Simulation summary

At the r2SCAN+rVV10 level, Cd substituting for In in Ba2AuInO4 in P4/mmm (1 in 4) (remark: doubtful: the moment doesn't fit the electron count, so bands are partly filled on this k-mesh) shows a net magnetic moment of the simulation cell (spin only) of 0.778 Bohr magnetons and a largest single-site spin moment (m_max) of 0.083 Bohr magnetons.
At the DFT-PBEsol level, neutral antisite sulfur on the lead sublattice (site 4 of 4) in Pb7SnS8 in P4/mmm, no. 123 (32-atom supercell) (remark: doubtful: the moment doesn't fit the electron count, so bands are partly filled on this k-mesh) shows a net magnetic moment of the simulation cell (spin only) of 1.728 Bohr magnetons and a largest single-site spin moment (m_max) of 0.885 Bohr magnetons.
According to PBEsol0, a neutral yttrium-site vacancy in LiYF4 in I4_1/a, no. 88 (24-atom supercell) has a net magnetic moment of the simulation cell (spin only) of 3 Bohr magnetons and a largest single-site spin moment (m_max) of 0.503 Bohr magnetons.
At the BLYP level, a neutral Al interstitial in Zn3Al2O6 in R3m (44-atom cell) (remark: doubtful) shows a net magnetic moment of the simulation cell (spin only) of 0.125 Bohr magnetons and a largest single-site spin moment (m_max) of 0.047 Bohr magnetons.
According to r2SCAN+D3(BJ)-ATM, Te substituting for Br in Ba2AuO2Br in R-3m (1 in 4) has a net magnetic moment of the simulation cell (spin only) of 0.999 Bohr magnetons and a largest single-site spin moment (m_max) of 0.363 Bohr magnetons.
According to ωB97X, a selenium-for-iodine substitution (next to 2 Ga, 3 K and 1 Na) in K2NaGaI4 in P2/m, no. 10 (6.25% Se-doped) has a net magnetic moment of the simulation cell (spin only) of 1 Bohr magnetons.
According to HSE12, a neutral potassium-site vacancy (9-fold site) in K7TaAs4 in Pmn2_1, no. 31 (24-atom supercell) has a net magnetic moment of the simulation cell (spin only) of 1 Bohr magnetons and a largest single-site spin moment (m_max) of 0.228 Bohr magnetons.
According to DFT-PBEsol, an antimony-for-cadmium substitution (site 2 of 2) in Cd2HgZn3Se6 in P3m1, no. 156 (12.5% Sb-doped) (remark: doubtful: the moment doesn't fit the electron count, so bands are partly filled on this k-mesh) has a net magnetic moment of the simulation cell (spin only) of 0.778 Bohr magnetons and a largest single-site spin moment (m_max) of 0.180 Bohr magnetons.
According to DFT-PBEsol, an antimony-for-magnesium substitution in Mg4P6N12S in I-43m, no. 217 (substitution level 1/8) has a net magnetic moment of the simulation cell (spin only) of 1 Bohr magnetons and a largest single-site spin moment (m_max) of 0.263 Bohr magnetons.
According to DFT-PBEsol, Cs4Al4AsTe7 in P1, no. 1 (middle dopant pair) has a net magnetic moment of the simulation cell (spin only) of 2 Bohr magnetons, a largest single-site spin moment (m_max) of 0.352 Bohr magnetons and a pair binding energy (negative = bound) of 0.031 eV.
According to MS0, a neutral Co vacancy in MgCoF5 in C2/c (28-atom cell) (remark: not the ground state) has a net magnetic moment of the simulation cell (spin only) of 15 Bohr magnetons and a largest single-site spin moment (m_max) of 3.367 Bohr magnetons.
At the DFT (r2SCAN) level, a neutral rubidium-site vacancy in RbCuCl3 in I4/mmm, no. 139 (40-atom supercell) shows a net magnetic moment of the simulation cell (spin only) of 1 Bohr magnetons.
At the DFT (r2SCAN) level, an aluminum-for-zinc substitution in Cs2MnZnF6 in Fm-3m, no. 225 (substitution level 1/4) (remark: doubtful: the moment doesn't fit the electron count, so bands are partly filled on this k-mesh) shows a net magnetic moment of the simulation cell (spin only) of 20.41 Bohr magnetons and a largest single-site spin moment (m_max) of 4.491 Bohr magnetons.
At the r2SCAN+D3(BJ) level, a neutral fluorine-site vacancy (site 3 of 3) in CsSc2F7 in Cmmm, no. 65 (30-atom supercell) shows a net magnetic moment of the simulation cell (spin only) of 1 Bohr magnetons and a largest single-site spin moment (m_max) of 0.143 Bohr magnetons.
According to r2SCAN+D3(BJ), a neutral cesium-site vacancy in CsNa2SbSe4 in I-42m, no. 121 (32-atom supercell) (remark: doubtful: the moment doesn't fit the electron count, so bands are partly filled on this k-mesh) has a net magnetic moment of the simulation cell (spin only) of 0.789 Bohr magnetons and a largest single-site spin moment (m_max) of 0.080 Bohr magnetons.
At the PBEsol+SOC level, a cobalt-for-germanium substitution in orthorhombic MgGeN2 (25% Co-doped) shows a net magnetic moment of the simulation cell (spin only) of 1.007 Bohr magnetons, a largest single-site spin moment (m_max) of 0.789 Bohr magnetons and a maximum absolute local orbital moment of 0.014 Bohr magnetons.
At the DFT-PBEsol level, an erbium-for-aluminum substitution in B1 AlN (12.5% Er-doped) shows a net magnetic moment of the simulation cell (spin only) of 3 Bohr magnetons and a largest single-site spin moment (m_max) of 2.753 Bohr magnetons.
According to hybrid DFT (HSE06), a bismuth-for-sulfur substitution (next to 1 Co and 3 Cr) in Cr4CoGaS8 in F-43m, no. 216 (substitution level 1/32) has a net magnetic moment of the simulation cell (spin only) of 57 Bohr magnetons and a largest single-site spin moment (m_max) of 3.304 Bohr magnetons.
At the DFT (r2SCAN) level, a zinc-for-aluminum substitution (site 2 of 2) in ScAl2GaO6 in R3, no. 146 (substitution level 1/8) shows a net magnetic moment of the simulation cell (spin only) of 1 Bohr magnetons and a largest single-site spin moment (m_max) of 0.100 Bohr magnetons.
According to DFT (r2SCAN), Mo substituting for Si in Si2N2O in Cmc21 (1 in 24) has a net magnetic moment of the simulation cell (spin only) of 2 Bohr magnetons.
According to r2SCANh, Cs substituting for Rb in RbTbS2 in R-3m (1 in 7) has a net magnetic moment of the simulation cell (spin only) of 42 Bohr magnetons and a largest single-site spin moment (m_max) of 5.851 Bohr magnetons.
According to AM05, W substituting for Cr in VMo2CrO6 in R3 (1 in 4) (remark: doubtful) has a net magnetic moment of the simulation cell (spin only) of 0.052 Bohr magnetons and a largest single-site spin moment (m_max) of 0.017 Bohr magnetons.
At the DFT (r2SCAN) level, Pt substituting for Ag (site 1 of 2) in Fr2Ag2HfSe4 in C2 (1 in 8) shows a net magnetic moment of the simulation cell (spin only) of 1 Bohr magnetons and a largest single-site spin moment (m_max) of 0.461 Bohr magnetons.
At the DFT-PBEsol level, a neutral fluorine-site vacancy (next to 1 Cl and 5 Cs) in Cs2BrClF2 in I4mm, no. 107 (30-atom supercell) shows a net magnetic moment of the simulation cell (spin only) of 1 Bohr magnetons and a largest single-site spin moment (m_max) of 0.515 Bohr magnetons.